Simulation summary

rock-salt YN in Fm-3m, (001) surface, 14.7 Å film by WC (remark: doubtful: it includes the strain energy of another functional's geometry) => surface energy per unit area 1.14 J/m^2
TiNiSi2(1 0 0) in Pmn2_1, No. 31, 7.6 Å thick film by PET-MAD-S 1.6 (machine-learned potential) => surface energy per unit area 1.62 J/m^2
CuO(1 0 1) in P4_2/mmc, No. 131, 5.1 Å thick film by DFT (r2SCAN) (remark: doubtful: it includes the strain energy of another functional's geometry) => surface energy per unit area 0.72 J/m^2
brookite TiO2(0 1 0), 9.3 Å thick film by DFT (LDA) => surface energy per unit area 1.33 J/m^2 [lab value: TiO2 (brookite, Pbca): mean surface energy = 1 J/m² (calorimetry)]
rock-salt PbTe in Fm-3m, (001) surface, 19.3 Å film by DFT (r2SCAN) => surface energy per unit area 0.20 J/m^2
vacancy-ordered double perovskite Rb2SnCl6(1 1 1), 5.8 Å thick film by DFT-PBEsol => surface energy per unit area 0.06 J/m^2
NiZnInSb(11-20) in P3m1, No. 156, 4.2 Å thick film by PET-OMat-S (machine-learned potential) => surface energy per unit area 0.65 J/m^2
B2 CsI(1 1 0), 12.7 Å thick film by RPBE+D3(BJ) (remark: doubtful: it includes the strain energy of another functional's geometry) => surface energy per unit area 0.45 J/m^2
ZrSnSe4(1 1 0) in Imma, No. 74, 10.9 Å thick film by RPBE (remark: doubtful: it includes the strain energy of another functional's geometry) => surface energy per unit area 0.16 J/m^2
Zn4SSe2Te(11-20) in P3m1, No. 156, 10.2 Å thick film by r2SCAN+rVV10 (remark: doubtful: it includes the strain energy of another functional's geometry) => surface energy per unit area 0.40 J/m^2
Al2B2As3Sb(0 1 0) in Cm, No. 8, 9.3 Å thick film by SevenNet-l3i5 (machine-learned potential) => surface energy per unit area 0.54 J/m^2
TiPtSi2(1 0 0) in Pmn2_1, No. 31, 8.1 Å thick film by DFT-PBE => surface energy per unit area 1.06 J/m^2
WZ InAs(10-10), 7.5 Å thick film by PET-MAD-S 1.6 (machine-learned potential) => surface energy per unit area 0.49 J/m^2 [lab value: InAs (F-43m): surface energy = 0.43 J/m² (single crystal, (110) face, indentation)]
AuPt(1 1 0) in P4/mmm, No. 123, 7.9 Å thick film by DFT-PBEsol => surface energy per unit area 1.64 J/m^2
ZrN(10-10) in P6_3/mmc, No. 194, 5.5 Å thick film by DFT-PBE => surface energy per unit area 1.94 J/m^2
Ga3Al2P5(11-20) in R3m, No. 160, 7.8 Å thick film by PET-OMAD-S (machine-learned potential) => surface energy per unit area 0.93 J/m^2
BiSbO4 in Cmmm, (010) surface, 7.4 Å film by DFT-PBE => surface energy per unit area 0.22 J/m^2
LiCoPO4(1 0 0) in I-4, No. 82, 7.1 Å thick film by PET-OMat-S (machine-learned potential) => surface energy per unit area 0.63 J/m^2
MgCdZn2O4 in Amm2, (010) surface, 8.0 Å film by revTPSS (remark: doubtful: it includes the strain energy of another functional's geometry) => surface energy per unit area 2.07 J/m^2
MnNiO2(1 1 0) in P4/mmm, No. 123, 4.4 Å thick film by PET-OMat-S (machine-learned potential) (remark: not the ground state) => surface energy per unit area 0.62 J/m^2
cubic PdSe2(0 1 0), 6.3 Å thick film by DFT-PBE => surface energy per unit area 0.19 J/m^2
MoPt2-type VPt2 in Immm, (001) surface, 16.8 Å film by PET-OMat-S (machine-learned potential) => surface energy per unit area 2.05 J/m^2
K in Im-3m, (111) surface, 12.2 Å film by RPBE (remark: doubtful: it includes the strain energy of another functional's geometry) => surface energy per unit area 0.11 J/m^2 [lab value: K (bcc, Im-3m): mean surface energy = 0.149 J/m²]
rutile-type CaBr2 in P42/mnm, (001) surface, 6.6 Å film by DFT-PBE => surface energy per unit area 0.33 J/m^2